Calculated properties

ZnLiRbSe2 [No. 119] / GGA-PBEsol / elastic stiffness c33 44.06 GPa / elastic stiffness c44 14.19 GPa / VRH Poisson's ratio 0.241 / isotropic aggregate V_P 3.451 km/s / polycrystalline shear wave velocity 2.016 km/s / Debye temperature (elastic) 232.4 K
PbSi7C8 [No. 115] / GGA-PBEsol / elastic stiffness c33 343.1 GPa / elastic stiffness c44 187.6 GPa / VRH Poisson's ratio 0.195 / isotropic aggregate V_P 9.388 km/s / polycrystalline shear wave velocity 5.780 km/s / Debye temperature (elastic) 850.3 K